First-principles data

SiGe (Ge content 89.1%) (No. 227), randomly mixed alloy; DFT-r2SCAN; mixing energy 4.1 meV/atom; interaction parameter 0.043 eV per shared site; density 5.00 g/cm³; volume above Vegard's law -0.1 %
BiGdO₃ (No. 8), (0 1 0) slab, outermost layer Gd, subsurface 2 O, from the bulk band edges; DFT-r2SCAN; ionization potential 4.39 eV
BaCu₂S₃SeSn (No. 1), (0 1 0) slab, outermost layer half a plane of Ba, subsurface S and, on the other side, outermost layer half a plane of Ba, subsurface Se; r²SCAN+rVV10; mean surface energy 0.56 J/m²; mean tensile surface stress averaged over directions 0.4 N/m
ordered BeSiAs₀.₅P₁.₅ (No. 5), C_As, under the most favorable growth conditions for the defect; r²SCAN with HSE06 band edges; formation energy with Fermi level in mid gap 1.69 eV
cubic CeO₂, small hole polaron; DFT-r2SCAN; trapping energy 0.09 eV; level above valence band 0.76 eV; distortion energy 0.67 eV; hopping barrier 0.03 eV
bixbyite In₂O₃ (No. 206), nearest-neighbor Fᵢ–Ge_In pair; DFT-HSE06 (remark: Ge_In–F_i can rearrange into a lower defect); net spin moment (charge +1) 1 μB; net spin moment (charge 0) 0 μB
Mo₂O₁₆P₄Sr (No. 14), (1 0 0) slab, outermost layer O, subsurface half a plane of O, O, Mo and P; r²SCAN+U; outer atoms move out from slab middle (O) -0.24 Å
wurtzite GaN (P63mc), C on Ga's site next to F on N's site; DFT-r2SCAN; transition level above valence band (+3/+2) 1.52 eV; transition level above valence band (+2/0) 2.29 eV